First-principles data

amorphous indium gallium zinc oxide (In:Ga:Zn = 1:3:6 in atomic ratio) with interstitial hydrogen, N = 154 atoms, sample 1 by HSE06 (relaxed in HSE06) (remark: a learned potential made the glass; the activation energy is too high, to judge by measurements) => long-range migration barrier from the deepest site (charge +1) 1.34 eV
interstitial H in amorphous In-Zn oxide (In:Zn = 1:3), 153-atom sample no. 7 by HISS (remark: a learned potential made the glass; the activation energy is too high, to judge by measurements) => long-range migration barrier from the deepest site (charge +1) 1.60 eV
O-site vacancy in 2:1 In:Zn amorphous oxide (cation atomic ratio), N = 168 atoms, sample 4 by DD-PBE0 (remark: a learned potential made the glass; not checked against measurements) => long-range migration barrier from the deepest site (charge +2) 1.25 eV
V_O in a-InGaZnO4 (cooling rate 3 K/ps), N = 168 atoms, sample 7 by HISS (remark: a learned potential made the glass; not checked against measurements) => long-range migration barrier from the deepest site (charge +2) 1.73 eV
amorphous indium gallium zinc oxide (In:Ga:Zn = 1:2:1 in atomic ratio) with interstitial hydrogen, N = 171 atoms, sample 1 by r2SCAN (remark: a learned potential made the glass; the activation energy is too high, to judge by measurements) => long-range migration barrier from the deepest site (charge +1) 1.42 eV
amorphous indium gallium zinc oxide (In:Ga:Zn = 1:1:4 in atomic ratio) with interstitial hydrogen, N = 156 atoms, sample 3 by DD-PBE0 (remark: a learned potential made the glass; the activation energy is too high, to judge by measurements) => long-range migration barrier from the deepest site (charge +1) 1.24 eV
interstitial H in amorphous In-Ga oxide (In:Ga = 1:5), 180-atom sample no. 1 by DD-PBE0 (remark: a learned potential made the glass; the activation energy is too high, to judge by measurements) => long-range migration barrier from the deepest site (charge +1) 1.44 eV
hydrogen interstitial (H_i) in amorphous Ga-Zn oxide with Ga:Zn = 1:5, N = 150 atoms, sample 4 by r2SCAN (remark: a learned potential made the glass; the activation energy is too high, to judge by measurements) => long-range migration barrier from the deepest site (charge +1) 1.01 eV
oxygen vacancy in amorphous In–Ga–Zn–O (In:Ga:Zn = 2:1:2), N = 161 atoms, sample 3 by r2SCAN (remark: a learned potential made the glass; not checked against measurements) => long-range migration barrier from the deepest site (charge +2) 1.26 eV